Computed values

Compound, Case, Theory, Remark, Result
F-covered AlN(0001) (3 F per 4 topmost Al), "surface Al atom (bonded to F and 3 N; 1.7 Å below the adsorbate-free surface's top heavy atom; one of 2 alike) beside intact adsorbed ZrCl4, adsorbed at a surface density of 1.00 × 10¹⁴ per cm²", HSE06 ΔSCF on r²SCAN+rVV10 geometries, "its lab check passed, but had no case like this; the slab has an unscreened polarization field; the slab's own field lowers the top's lines by roughly 0.55 eV against the substrate's; its calibration, in a metal, may not carry over; a bond of the surface opens", "Al 2p3/2 binding energy (referenced to the vacuum level of the adsorbate-free surface, calibrated to one measured line) 79.75 eV"
bare Al(111), "surface Al atom (bonded to 8 Al, and to O of the adsorbate; 0.2 Å above the adsorbate-free surface's top heavy atom) beside intact adsorbed HCOOH, coverage 0.91 per nm²", RPBE ΔSCF on r²SCAN+rVV10 geometries, "its lab check passed, but had no case like this", "Al 2p3/2 core-level binding energy (CLBE, Fermi-level reference, aligned to one measured peak) 73.12 eV; Al 2p3/2 binding energy shift relative to the substrate peak 0.48 eV"